DFT results

formula, case, theory, remark, result
OH-terminated amorphous Al2O3 (7.2 OH nm⁻²), "reaction O-[C3H9Si]* + AlMe2(OiPr) → O-AlMe(OiPr)* + [C3H9Si]Me (AlMe2(OiPr) = isopropoxodimethylaluminium) at a full inhibitor layer of (dimethylamino)trimethylsilane (bound by SiMe3(NMe2) + H* → SiC3H9* + C2H7N; 2.7 per nm²), less one molecule per cell,, 1.11 nm² cell, gas at 10 Pa", transition-state theory on rev-vdW-DF2//r2SCAN+rVV10, not checked against measurements; a higher saddle may lie on the way; one patch of a glass that a learned potential made; the slab has a lower form; with estimated vibrations, "log10 of the net rate per site in s⁻¹ at 150 °C, for this reaction in the absence of competing ones -10.8; log10 of the net rate per site in s⁻¹ at 250 °C, for this reaction in the absence of competing ones -6.3; log10 of the net rate per site in s⁻¹ at 350 °C, for this reaction in the absence of competing ones -3.6"
amorphous Si3N4 with 4.3 NH2 and 4.3 NH per nm², "reaction [C6H4N3]* + MoO2Cl2 → Cl* + [C6H4N3]MoO2Cl at a full inhibitor layer of benzotriazole (bound by benzotriazole + NH2* → C6H4N3* + NH3; 3.4 per nm²), less one molecule per cell,, 1.16 nm² cell, gas at 10 Pa", transition-state theory on HSE06-D3(BJ)//r2SCAN+rVV10, "not checked against measurements; from a constrained structure, not a true saddle; its edge-sharing tetrahedra may be unusually reactive; one patch of a glass that a learned potential made; the slab has a lower form; with estimated vibrations", "log10 of the net rate per site in s⁻¹ at 250 °C, for this reaction in the absence of competing ones 0.2; log10 of the net rate per site in s⁻¹ at 400 °C, for this reaction in the absence of competing ones 0.3; log10 of the net rate per site in s⁻¹ at 550 °C, for this reaction in the absence of competing ones 0.3"
hydroxylated m-ZrO2(-111) slab carrying 4.5 bridging OH per nm², "reaction Hacac → acac* + H* (by O-H scission; Hacac = acetylacetone (enol)), 1.33 nm² cell, gas at 10 Pa", transition-state theory on HSE06-D3(BJ)//r2SCAN+rVV10, "r2SCAN+rVV10 missed its lab check on sticking probabilities; a lower path may exist; the product can fall back, so it assumes a further step that takes 1 s", "log10 of the net rate per site in s⁻¹ at 150 °C, for this reaction in the absence of competing ones 4.4; log10 of the net rate per site in s⁻¹ at 250 °C, for this reaction in the absence of competing ones 2.0; log10 of the net rate per site in s⁻¹ at 350 °C, for this reaction in the absence of competing ones -0.6; log10 of the net rate per site in s⁻¹ at 450 °C, for this reaction in the absence of competing ones -2.4"
OH-terminated amorphous HfO2 (6.7 OH nm⁻²), "reaction OH* + iPrOH → OiPr* + H2O (iPrOH = isopropanol), 1.19 nm² cell, gas at 10 Pa", transition-state theory on HSE06-D3(BJ)//r2SCAN+rVV10, r2SCAN+rVV10 missed its lab check on sticking probabilities; one patch of a glass that a learned potential made, "log10 of the net rate per site in s⁻¹ at 150 °C, for this reaction in the absence of competing ones 4.2; log10 of the net rate per site in s⁻¹ at 250 °C, for this reaction in the absence of competing ones 4.3; log10 of the net rate per site in s⁻¹ at 350 °C, for this reaction in the absence of competing ones 4.2; log10 of the net rate per site in s⁻¹ at 450 °C, for this reaction in the absence of competing ones 4.0"
OH-terminated amorphous Ta2O5 (4.7 OH nm⁻²), "reaction O-H* + Ru(tmm)(CO)3 → O-Ru(CO)3(tmm·H)* (Ru(tmm)(CO)3 = tricarbonyl(trimethylenemethane)ruthenium) at a full inhibitor layer of bis(dimethylamino)dimethylsilane (bound by SiMe2(NMe2)2 + H* → SiC4H12N* + C2H7N; 3.1 per nm²), less one molecule per cell,, 1.27 nm² cell, gas at 10 Pa", transition-state theory on r2SCAN+rVV10, "not checked against measurements; from a constrained structure, not a true saddle; one patch of a glass that a learned potential made; the product can fall back, so it assumes a further step that takes 1 s; the slab has a lower form; with estimated vibrations", "log10 of the net rate per site in s⁻¹ at 150 °C, for this reaction in the absence of competing ones -10.6; log10 of the net rate per site in s⁻¹ at 250 °C, for this reaction in the absence of competing ones -11.3; log10 of the net rate per site in s⁻¹ at 350 °C, for this reaction in the absence of competing ones -11.8"
bare W(110) surface, "reaction RuCp2 → C10H9Ru* + H* (by C-H scission; RuCp2 = bis(cyclopentadienyl)ruthenium), 1.13 nm² cell, gas at 10 Pa", transition-state theory on optB88-vdW//r2SCAN+rVV10, r2SCAN+rVV10 missed its lab check on sticking probabilities; crowded by its periodic images; the adsorbed molecule has a nearly broken bond; with estimated vibrations, "log10 of the net rate per site in s⁻¹ at 150 °C, for this reaction in the absence of competing ones 4.2; log10 of the net rate per site in s⁻¹ at 250 °C, for this reaction in the absence of competing ones 4.2; log10 of the net rate per site in s⁻¹ at 350 °C, for this reaction in the absence of competing ones 4.1; log10 of the net rate per site in s⁻¹ at 450 °C, for this reaction in the absence of competing ones 4.1"
bare Ru(0001) surface, "reaction [C4H11O3P]* + Ru(chd)(CO)3 → [C4H11O3P]Ru(chd)(CO)2* + CO (Ru(chd)(CO)3 = tricarbonyl(1,3-cyclohexadiene)ruthenium) at a full inhibitor layer of butylphosphonic acid (bound by BuPO3H2 → PC4H10O3* + ½ H2; 5.7 per nm²), 1.57 nm² cell, gas at 10 Pa", transition-state theory on rev-vdW-DF2//r2SCAN+rVV10, "not checked against measurements; from a constrained structure, not a true saddle; the final products' energy is unknown; the reference layer relaxed to a lower form; with estimated vibrations", "log10 of the net rate per site in s⁻¹ at 150 °C, for this reaction in the absence of competing ones -93.2; log10 of the net rate per site in s⁻¹ at 250 °C, for this reaction in the absence of competing ones -76.2; log10 of the net rate per site in s⁻¹ at 350 °C, for this reaction in the absence of competing ones -64.5"
clean TiN (100) facet, "reaction [C2H5O]* + Ru(tmm)(CO)3 → [C2H5O]Ru(tmm)(CO)2* + CO (Ru(tmm)(CO)3 = tricarbonyl(trimethylenemethane)ruthenium) at a full inhibitor layer of ethanol (bound by EtOH → C2H5O* + ½ H2; 6.7 per nm²), less one molecule per cell,, 1.78 nm² cell, gas at 10 Pa", transition-state theory on r2SCAN+rVV10, "not checked against measurements; from a constrained structure, not a true saddle; the final products' energy is unknown; with estimated vibrations", "log10 of the net rate per site in s⁻¹ at 150 °C, for this reaction in the absence of competing ones -39.9; log10 of the net rate per site in s⁻¹ at 250 °C, for this reaction in the absence of competing ones -32.7; log10 of the net rate per site in s⁻¹ at 350 °C, for this reaction in the absence of competing ones -27.8"
OH-terminated amorphous SiO2 (4.1 OH nm⁻²), "reaction [C4H10O2Si]H* + HfCl4 → [C4H10O2Si]HfCl3* + HCl at a full inhibitor layer of butyltrihydroxysilane (bound by Si(nBu)(OH)3 + H* → SiC4H11O2* + H2O; 2.8 per nm²), 1.45 nm² cell, gas at 10 Pa", transition-state theory on rev-vdW-DF2//r2SCAN+rVV10, not checked against measurements; one patch of a glass that a learned potential made; the slab has a lower form; with estimated vibrations, "log10 of the net rate per site in s⁻¹ at 150 °C, for this reaction in the absence of competing ones 4.0; log10 of the net rate per site in s⁻¹ at 250 °C, for this reaction in the absence of competing ones 4.1; log10 of the net rate per site in s⁻¹ at 350 °C, for this reaction in the absence of competing ones 4.0"
bare Cu(111) surface, "reaction [C4H9S]* + Hf(NEtMe)4 → NEtMe* + [C4H9S]Hf(NEtMe)3* (Hf(NEtMe)4 = tetrakis(ethylmethylamido)hafnium) at a full inhibitor layer of butanethiol (bound by BuSH → C4H9S* + ½ H2; 6.1 per nm²), less one molecule per cell,, 1.48 nm² cell, gas at 10 Pa", transition-state theory on optB88-vdW//r2SCAN+rVV10, "not checked against measurements; a higher saddle may lie on the way; a product has no bond to the surface, and might desorb; a surface atom is drawn up, over an unknown barrier; an inhibitor lifts off the surface, over an unknown barrier; an unconfirmed saddle; the product can fall back, so it assumes a further step that takes 1 s; the separated products may be too high; with estimated vibrations", "log10 of the net rate per site in s⁻¹ at 150 °C, for this reaction in the absence of competing ones -27.5; log10 of the net rate per site in s⁻¹ at 250 °C, for this reaction in the absence of competing ones -25.4; log10 of the net rate per site in s⁻¹ at 350 °C, for this reaction in the absence of competing ones -24.0"